First-principles data

NiFe2Se4 [C2/m], (001) surface, 10.4 Å film by PBEsol -> density of states within about 0.2 eV of the Fermi energy 0.920 states/eV per atom, spin polarisation of the electronic states near the Fermi level -20.26 %, maximum local spin moment 2.093 Bohr magnetons
NiV2Se4 [No. 12], (0 1 0) surface, slab thickness = 8.3 Å by r2SCAN+rVV10 -> density of states within about 0.2 eV of the Fermi energy 0.753 states/eV per atom
Zr3Rh2NiGa3 [P-62m], (10-10) surface, 6.2 Å film by r2SCAN -> density of states within about 0.2 eV of the Fermi energy 0.805 states/eV per atom
Ir5Co4 [No. 139], (1 1 0) surface, slab thickness = 11.0 Å by SOGGA (remark: not the ground state) -> density of states within about 0.2 eV of the Fermi energy 1.697 states/eV per atom, spin polarisation of the electronic states near the Fermi level -17.87 %, maximum local spin moment 1.675 Bohr magnetons
Ir2O2F3 [C2/c], (001) surface, 8.1 Å film by r2SCAN -> density of states within about 0.2 eV of the Fermi energy 0.389 states/eV per atom
YTi2Rh2 [No. 139] by TM -> density of states within about 0.2 eV of the Fermi energy 1.016 states/eV per atom
IrAu2Zn5 [No. 139], (1 0 0) surface, slab thickness = 4.0 Å by r2SCAN+SOC -> density of states within about 0.2 eV of the Fermi energy 0.319 states/eV per atom
Ti3Rh [Cmcm] by r2SCAN -> density of states within about 0.2 eV of the Fermi energy 0.840 states/eV per atom
BaGa3Al [No. 107], (1 0 0) surface, slab thickness = 13.6 Å by PBEsol (remark: doubtful) -> density of states within about 0.2 eV of the Fermi energy 0.456 states/eV per atom
Ba4TeI4 [C2/m], (001) surface, 10.3 Å film by BLYP -> density of states within about 0.2 eV of the Fermi energy 0.522 states/eV per atom
TaRh5Ga4 [No. 123], (1 1 0) surface, slab thickness = 4.1 Å by r2SCAN -> density of states within about 0.2 eV of the Fermi energy 0.454 states/eV per atom
ordered Ga0.5Al0.5Bi [No. 160] by r2SCAN -> density of states within about 0.2 eV of the Fermi energy 0.026 states/eV per atom